DFT results

DFT-r2SCAN gives Al2GaAgC(01-18) surface [R-3m] a specific surface energy of 0.95 J m⁻². r2SCAN+rVV10 gives BiLa3N [P6_3/mmc] a formation energy per atom of -1.20 eV/atom. r2SCAN+rVV10 predicts that Cs2N3I(001) surface [P4/mbm] has a specific surface energy of 0.33 J m⁻². r2SCAN+rVV10 predicts that CuAc2CsTeSe3 [Cmcm] has a density ρ of 6.21 g/cm^3, an E_hull (compound itself excluded from the hull) of 39 meV/atom and a crystal binding energy relative to isolated atoms of 4.64 eV/atom. DD-r2SCANH with spin-orbit coupling predicts that ZnRa2TeO6 [P6_3mc] has a computed E_gap of 4.69 eV. DFT-r2SCAN predicts that the (113) surface of Ba4La2Cu4Ta2O17 [P4/mmm] has a specific surface energy of 1.05 J m⁻². DFT-r2SCAN gives SrCaSi [Pnma] a r2SCAN-calculated ε_inf of 12.15. DFT-HSE06 gives Cu3Y2La4P3O6 [Cmc2_1] a computed E_gap of 1.18 eV. DFT-r2SCAN gives HfAs2O7(100) surface [Pa-3] an ionisation energy of 8.49 eV. DFT-r2SCAN gives Cu2Ti2GeSi(011) surface [Pmn2_1] a specific surface energy of 1.98 J m⁻². DFT-r2SCAN predicts that ZnCu3Pt5(0001) surface [P-3m1] has a specific surface energy of 1.05 J m⁻². DFT-HSE06 gives SiP [P6_3/mmc] a formation energy per atom of -0.18 eV/atom. Measurements on SiP (Cmc21) find a formation enthalpy of -61.9 kJ/mol (298 K).